Calculated properties

WC predicts that Ni3AgZn4 (Cmmm) (remark: doubtful: it includes the strain energy of another functional's geometry) has a formation energy of -0.19 eV/atom. PBE+D3(BJ) predicts that NbWS2Se2 (P-6m2) has a formation energy of -0.88 eV/atom. GGA-PBEsol predicts that Mg$_{2}$MoN$_{2}$Cl (P$\bar{6}$m2, #187) has a formation energy of -0.74 eV/atom. PET-OMat-S (machine-learned potential) predicts that Mg7ZnSe6Te2 (Amm2) has a formation energy of -1.07 eV/atom. MACE-MPA-0 (machine-learned potential) predicts that Sn$_{2}$CSiO$_{8}$ (Cmmm, #65) has a formation energy of -1.46 eV/atom. optB88-vdW predicts that a sheet of ZrSnS4 (remark: doubtful: it includes the strain energy of another functional's geometry) has a formation energy of -1.06 eV/atom. PET-OMAD-S (machine-learned potential) gives Nb$_{2}$CN (Imma, #74) a formation energy of -0.93 eV/atom. MACE-MPA-0 (machine-learned potential) gives PbTi$_{2}$NbO$_{6}$ (P4/mmm, #123) a formation energy of -2.20 eV/atom.